HSE06 predicts that Mg substituting for Ir in A15 Ti3Ir (space group Pm-3n) (12.5% Mg) has a mean density of states in a window of roughly ±0.4 eV centred on EF of 0.896 states/eV per atom.

HSE06 predicts that a (100)-oriented orthorhombic ordered Ta₀.₅Nb₀.₅W₃ surface (space group Imm2, orthorhombic) (film 7.9 angstroms in thickness) (remark: doubtful: it includes the strain energy of another functional's geometry) has a γ_surf of 4.21 J m⁻².

SOGGA predicts that hexagonal B1 Ni4 Yb1 (space group P6/mmm, hexagonal) has a mean density of states in a window of roughly ±0.4 eV centred on EF of 0.848 states/eV per atom.

r²SCAN+rVV10 predicts that Ni replacing Al in cubic Al2 La1 Y1 (space group Fm3̄m, cubic) (substituted fraction x = 1/16) (remark: doubtful) has an energy of substitution of 0.97 eV.

r²SCAN predicts that a (001)-oriented monoclinic N1 Ta1 V2 surface (space group C2/m, monoclinic) (film 5.6 angstroms in thickness) has a magnetic moment of 0.66 μ_B/atom.

HISS gives a (100)-oriented tetragonal Co1 Mo1 Ni2 Si5 surface (space group I4̄m2, tetragonal) (film 5.6 angstroms in thickness) (remark: doubtful: it includes the strain energy of another functional's geometry) a γ_surf of 1.99 J m⁻².

SCAN+rVV10 predicts that a (100)-oriented orthorhombic ordered Mg₀.₅Hg₀.₅Te surface (space group Pmn2₁, orthorhombic) (film 6.9 angstroms in thickness) has an ionization potential of 5.45 eV.

r²SCAN gives Mg replacing Ti in C54 TiSi₂ (6.25% Mg doping) a lattice parameter a of 4.779 Å, a b of 8.263 Å, a c of 8.561 Å, a mean dopant–neighbour distance over the 10 closest atoms of 2.770 Å and a relative change in mean atomic volume of 0.909 %.

LDA gives tetragonal ordered TaW₄.₅Mo₀.₅ (space group I4/mmm, tetragonal) a mean density of states in a window of roughly ±0.4 eV centred on EF of 0.425 states/eV per atom.

PBEsol predicts that tetragonal Ag2 Pd1 Sc3 (space group P4/mmm, tetragonal) has a mean density of states in a window of roughly ±0.4 eV centred on EF of 0.899 states/eV per atom.

PBEsol predicts that a (110)-oriented tetragonal Mg1 Sc1 Zr1 surface (space group I4mm, tetragonal) (film 11.3 angstroms in thickness) has a γ_surf of 1.43 J m⁻².

HSE06 gives Li substituting for Mg in MgRu2Ge2 (space group I4/mmm) (1 in 5) a mean density of states in a window of roughly ±0.4 eV centred on EF of 0.304 states/eV per atom.

PBEsol gives a neutral missing Po atom in hexagonal Hf1 Po1 (space group P6₃/mmc, hexagonal) (Hf-rich limit, 36-atom supercell) a defect formation energy of 1.49 eV.

r²SCAN+SOC predicts that tetragonal Te4 Ti1 (space group P4/mcc, tetragonal) has a mean density of states in a window of roughly ±0.2 eV centred on EF of 0.287 states/eV per atom.

MACE-MPA-0 (machine-learned potential) predicts that the (10-10) surface of In3PAs2 (space group P-3m1) (13.7 Å film) has a γ_surf of 0.48 J m⁻².

HSE12s gives a (110)-oriented tetragonal Ba5 Ga1 Zn4 surface (space group P4/mmm, tetragonal) (film 8.5 angstroms in thickness) a computed band gap Eg of 0.00 eV.

r²SCAN predicts that rhombohedral Ag1 Cl1 (space group R3m, rhombohedral) has a lattice parameter a of 4.270 Å and a c of 40.78 Å.

r²SCAN+D3(BJ) gives a neutral N vacancy in Sc8CN3S3 (space group R-3m) (30-atom cell) a mean density of states in a window of roughly ±0.4 eV centred on EF of 0.387 states/eV per atom.

rMS-RPBEl gives tetragonal La4 Sc1 (space group I4/mmm, tetragonal) (remark: doubtful: it includes the strain energy of another functional's geometry) an E_f of 0.03 eV/atom.

HSE12s predicts that a (110) surface slab of Ir1 O4 Ti1 (~9 Å slab cut parallel to {100} of the tetragonal parent structure, with S occupying the outermost O sites) has a computed band gap Eg of 0.00 eV.

vdW-DF-cx gives a (112̄0)-oriented trigonal Ir1 Ni2 Sb6 surface (space group P3̄1m, trigonal) (film 13.3 angstroms in thickness) a computed band gap Eg of 0.00 eV.

HSE06 gives the (10-11) surface of PtPd2Ge4 (space group R-3m) (13.5 Å film) a mean density of states in a window of roughly ±0.2 eV centred on EF of 0.302 states/eV per atom.

r²SCAN+D3(BJ)-ATM predicts that a neutral Y vacancy (site 1 of 2) in Y3Sc2AlN6 (space group C2/m) (36-atom cell, from the pure elements) has a defect formation energy of 8.49 eV.

r²SCAN+SOC predicts that a neutral missing P atom in triclinic La6 P2 Se3 Sn1 (space group P1̄, triclinic) (supercell size: 36 atoms) has a mean density of states in a window of roughly ±0.4 eV centred on EF of 0.425 states/eV per atom.